Computed values

crystal & case & method & remark & result \\
\hline
oxygen vacancy in amorphous mixed In–Sn oxide, metal ratio In:Sn = 9:1 & mean over 7 sites with 3 In around the O site & hybrid DFT (HSE06) & a learned potential made the glass; not checked against measurements & lowest vacancy hopping barrier for a single hop in the +2 charge state 0.64 eV \\
F-for-O substitution in amorphous In-Ga oxide with 1 In to every 2 Ga & mean over sites & DFT (r2SCAN) & a learned potential made the glass; not checked against measurements; a lower hop is often missed; one hop doesn't show how mobile it is; the sites that gave a value needn't be typical & lowest energy barrier for one F jump between sites at charge state +1 1.74 eV \\